First-principles data

compound  symmetry  theory  Zn3STe2–Mg3STe2 mixing energy (Imm2 endmembers as reference) [meV/atom]
Mg3Zn3S2Te4  P1  DFT (LDA)  37.37